First-principles data

reaction Ru(CH2CHCHCH2)(PhEt)(g) + 24 N2O(g) → Ru(s) + 12 CO2(g) + 8 H2(g) + 24 N2(g), PhEt: ethylbenzene by RPBE//rev-vdW-DF2 (remark: this method missed its lab check, putting depositions too far uphill) -> electronic reaction energy -56.53 eV, reaction free energy with each gas at 1 bar (200 °C) -71.65 eV, reaction free energy with each gas at 1 bar (300 °C) -74.29 eV, reaction free energy with each gas at 1 bar (400 °C) -76.99 eV
reaction MoCp(CO)2(NO)(g) + 1/4 CH3CH(CH3)OH(g) → Mo(s) + 1/4 CH3C(CH3)O(g) + 11/8 CH2CHCCH(g) + 3/2 CO2(g) + 1/2 N2(g) by rev-vdW-DF2 (remark: this method missed its lab check, putting depositions too far uphill) -> electronic reaction energy 1.72 eV, reaction free energy with each gas at 1 bar (200 °C) -0.25 eV, reaction free energy with each gas at 1 bar (300 °C) -0.63 eV, reaction free energy with each gas at 1 bar (400 °C) -1.00 eV
reaction Rh(CH2CHCH2)(CO)2(g) → Rh(s) + 3/2 C2H2(g) + 2 CO(g) + H2(g) by rev-vdW-DF2 (remark: this method missed its lab check, putting depositions too far uphill) -> electronic reaction energy 4.58 eV, reaction free energy with each gas at 1 bar (200 °C) 1.88 eV, reaction free energy with each gas at 1 bar (300 °C) 1.40 eV, reaction free energy with each gas at 1 bar (400 °C) 0.92 eV
the reaction Ir(acac)(CO)2(g) + 3 (CH3)2NNH2(g) → Ir(s) + 3 CH3NCH2(g) + 3 HCN(g) + 4 CO(g) + 13/2 H2(g), acac: acetylacetonate by RPBE//rev-vdW-DF2 (remark: this method missed its lab check, putting depositions too far uphill) -> electronic reaction energy 8.32 eV, reaction free energy with each gas at 1 bar (200 °C) -2.30 eV, reaction free energy with each gas at 1 bar (300 °C) -4.09 eV, reaction free energy with each gas at 1 bar (400 °C) -5.90 eV